ErNi9In2 (P4/mbm): calculated and measured properties

Lattice constant a
- experiment: 8.19 Å (YNi9In2 type)
- calculated, DFT-PBE: 8.209 Å

Lattice constant c
- experiment: 4.801 Å (YNi9In2 type)
- calculated, DFT-PBE: 4.82 Å